Computed values

With r²SCAN on HSE06 geometries, we obtain for the vacancy-calcium pair (V_{O}–Ca_{Y}) in cubic O3Y2 (charge 0, spin 1/2, on the Y site with 6 O at a mean 2.28 Å, about C1 symmetry, nucleus: Y with 5 O at 2.17 to 2.31 Å, 3.71 Å from the atom with the most spin) (remark: the isotropic part lacks core polarization) an isotropic ⁸⁹Y hyperfine coupling a of -26.6 MHz and an axial ⁸⁹Y hyperfine coupling b (A∥ = a + 2b) of -4.69 MHz.